Calculated properties

According to r2SCAN on HSE06 geometries, Mg on Si's site next to Ti on Si's site in 4H-SiC (P63mc) (4H polytype, charge 0, spin 1, on the quasi-cubic site of Si and the quasi-cubic site of Si, about C1 symmetry, nucleus: Si with 4 C at 1.84 to 1.88 Å, 3.78 Å from the atom with the most spin) (remark: the ground state is unsure; the isotropic part lacks core polarization) has an isotropic ²⁹Si hyperfine coupling a of 12.8 MHz and an axial ²⁹Si hyperfine coupling b (A∥ = a + 2b) of 0.34 MHz.